Computed values

r2SCAN gives the dilute limit of O doping in tetragonal ScHf3C4 (I4/m, No. 87) a heat of solution of O on C's site of -7.91 eV, a heat of solution of O on C's site at saturation of -1.42 eV and a change of volume by one atom of O on C's site of -3.3 Å³.

r2SCAN gives the dilute limit of O doping in trigonal Zr4Al2C5 (P-3m1, No. 164) a heat of solution of O on C's site of -4.48 eV, a heat of solution of O on C's site at saturation of 0.91 eV and a change of volume by one atom of O on C's site of -3.6 Å³.

r2SCAN gives a dilute O solute in Sc3Hf11C13 (R-3m) a heat of solution of O on C's site of -8.14 eV, a heat of solution of O on C's site at saturation of -1.29 eV and a change of volume by one atom of O on C's site of -7.3 Å³.

r2SCAN gives a dilute O solute in KC2Sb (Cmcm) a heat of solution of O on C's site of 3.32 eV, a heat of solution of O on C's site at saturation of 6.41 eV and a change of volume by one atom of O on C's site of 0.4 Å³.